First-principles data

[r2SCAN meta-GGA] F-43m GaAs host with manganese incorporated at 3.12% of the gallium lattice positions (6.9×10²⁰ cm⁻³), regular array of uncharged dopant atoms, r2SCAN-optimized cell of the undoped host, site point group -43m, spin-orbit effects omitted (remark: not checked against measurements): unfolded spectral weight at the Fermi level = 79 %, fraction of the band's weight on manganese at the Fermi surface = 9.3 %, replaced-atom character of the undoped band at the Fermi surface = 0.9 %
[LAK on r2SCAN geometries] F-43m SiGe host with beryllium incorporated at 1.56% of the silicon lattice positions (3.7×10²⁰ cm⁻³), long-range-ordered alloy, regularly spaced neutral dopants, constrained to the pristine r2SCAN cell, no SO coupling (remark: not checked against measurements): unfolded spectral weight at the Fermi level = 69 %, fraction of the band's weight on beryllium at the Fermi surface = 4.5 %, replaced-atom character of the undoped band at the Fermi surface = 0.6 %